Formula; Space group; System; Method; Remark; Result
MnFe6Ga; P-6m2; -; WC; doubtful; calculated band gap Eg 0.00 eV
Sr4SbBr5; C2/m; (010) surface, 4.6 Å film; r2SCAN; -; "average distance from each atom to its closest neighbor 2.999 angstrom; height difference between the highest and lowest nuclei in the film 2.945 angstrom; minimum interatomic distance 2.896 angstrom"
Cu5SnAs; P4/mmm; neutral Cu vacancy (11-fold site), 28-atom cell; TM; -; electronic DOS in a window of about ±0.4 eV centered on the Fermi energy 0.310 states/eV per atom
In2PAs (100); No. 29; 3.6 Å film; PBEsol; -; specific surface energy 0.37 J/m^2
In2AlSb3 (010); No. 59; 11.7 Å film; PBEsol; -; specific surface energy 0.42 J/m^2
Ti3Co2 (110); No. 123; 6.2 Å film; r2SCAN; doubtful; spin polarization P close to the Fermi level -2.74 %
TiAgAl2 (100); No. 119; 7.8 Å film; r2SCAN+SOC; -; electronic DOS in a window of about ±0.2 eV centered on the Fermi energy 0.917 states/eV per atom
Y4RuIr; No. 15; neutral V_Y center (4-fold site), 24-atom cell, from the pure elements; PET-OMat-S (machine-learned potential); -; energy of formation 2.10 eV
Cs5AuAs2; No. 166; -; optB86b-vdW; -; "calculated widest DOS gap near the Fermi level EF 0.734 eV; calculated energy of the lowest unoccupied state relative to the highest occupied state 0.734 eV"
MgZn7SeTe7; No. 8; neutral V_Te center (site 7 of 7), 32-atom cell; PBEsol; doubtful: it relaxed to a cell whose proportions differ from the given one's by over 8%; "calculated widest DOS gap near the Fermi level EF 1.221 eV; calculated energy of the lowest unoccupied state relative to the highest occupied state 1.221 eV"
Mn5Fe; No. 65; -; PBEsol; "doubtful; without LO-TO splitting"; maximum zone-center phonon frequency (no LO-TO splitting) 302 cm⁻¹
Hf2Nb4CN5; No. 156; neutral V_N center (site 1 of 5), 48-atom cell, from the pure elements; r2SCAN+SOC; -; energy of formation 2.77 eV
CuZn3Ga (010); No. 63; 17.2 Å film; PBEsol; -; electronic DOS in a window of about ±0.2 eV centered on the Fermi energy 0.277 states/eV per atom
MoNi5; No. 216; Fe_Mo center, 1 in 4; r2SCAN; doubtful; substitutional energy 0.48 eV
CuRh2O4; No. 227; P_O center, 1 in 16; PBEsol; -; "electronic DOS in a window of about ±0.4 eV centered on the Fermi energy 0.759 states/eV per atom; net spin magnetisation per cell 0.000 Bohr magnetons; highest spin moment of any atom 0.000 Bohr magnetons"
NbRu2Fe; No. 123; -; r2SCAN; -; "speed of sound (longitudinal, polycrystalline) 6.090 km/s; aggregate shear-wave velocity VS 3.204 km/s; elastic Debye temperature θD 436.5 K"